Computed values

compound  symmetry  method  G [GPa]  Young's modulus (Y) [GPa]
Al₂PtOs₃ZrHfSr  Pmmn, orthorhombic  PBEsol  58  147
W4Ir4In3Ga  P-43m  PBEsol  72  194
AgLa₂Sb₃O₁₁  Pn3̄, cubic  PBEsol  47  124
Sr₃ONF  Imm2, orthorhombic  r2SCAN  47  117
Bi₂CaO₄  I4/mmm, tetragonal  r2SCAN+rVV10  31  79
MnCa₂N₂  C2/m, monoclinic  r2SCAN  50  125
Na2Sn3ON2  Cm  r2SCAN+rVV10  20  53
VNi₄Mg₁₃O₁₈  C2/m, monoclinic  r2SCAN+U  127  308